First-principles data

dissociative electron capture by gaseous RuF₂(CO) to give RuF(CO)⁻ and atomic fluorine by ωB97M-V//ωB97X-D3(BJ) (remark: not checked against measurements) → thermochemical threshold energy at 0 K 2.11 eV